Computed values

According to HSE06 on r²SCAN geometries, an O atom (bonded to 2 Ga and 2 Zn; 3.47 Å from the defect) at interstitial H (charge -1; as H on metal; nearest metals Zn at 1.7 Å, Zn at 1.7 Å, Ga at 3.1 Å, Ga at 3.2 Å and Ga at 3.4 Å) in amorphous ternary oxide containing gallium and zinc in a mole ratio of 1 to 1 (remark: such values missed their lab check; a learned potential made the glass; usually not the lowest form at this charge) has a ¹⁷O quadrupolar coupling constant C_Q of -3.47 MHz.
According to r²SCAN-D4/SMD//B3LYP-D4, HF attack on a GeH(SiH3)2-OH cluster representing SiGe with Ge–O bond rupture in aqueous medium (3 additional explicit water molecules, 1 M etchant, associative mechanism) (remark: this method missed its lab check) has a Gibbs free energy of the reactant complex relative to the separated reactants at 25 °C of 14.6 kJ/mol, a ΔG‡(TS1) relative to separated reactants (Ge–F formation + 4 H transfers, 25 °C) of 51.6 kJ/mol, a Gibbs free energy of the intermediate (adduct) relative to the separated reactants at 25 °C of 9.1 kJ/mol and a ΔG(separated reactants → product complex) at 25 °C of 11.1 kJ/mol.
According to HSE06 on r²SCAN geometries, an O atom (of a hydroxyl; neighbours In at 2.20 Å (which has 5 O), In at 2.24 Å (6 O), In at 2.27 Å (6 O); H at 1.017 Å; 1.02 Å from the defect) at an O vacancy holding two H (charge +2; as one H on metal and a hydroxyl; the missing O was bonded to 4 In; nearest metals In at 2.2 Å, In at 2.2 Å, In at 2.2 Å, In at 2.7 Å and In at 3.8 Å) in amorphous ternary oxide containing indium and gallium in a mole ratio of 3 to 1 (remark: such values missed their lab check; a learned potential made the glass; the sign means little, as η is near 1) has a ¹⁷O quadrupolar coupling constant C_Q of 3.67 MHz and an EFG tensor asymmetry of 0.88.
At the DFT-r2SCAN level, a Ga vacancy near the interface of SiO2 on the polar faces of Al0.25Ga0.75N (5.8 Å into the Al0.25Ga0.75N from interface 1, the metal face, (0001), of Al0.25Ga0.75N against SiO2, at a site bonded to 4 N, Fermi level at the VBM of Al0.25Ga0.75N, against α-Ga) (remark: one site in one model; not checked against measurements) shows a formation energy, charge state -1 of 7.92 eV.